Calculated properties

- a single Zr adatom at a B step (with a triangular microfacet) of Ru(0001): PBEsol distance to the nearest Ru atom (at the step's foot) 2.56 Å, Bader charge (at the step's foot) 1.21 e, magnitude of its Hirshfeld spin moment (at the step's foot) 0.00 μB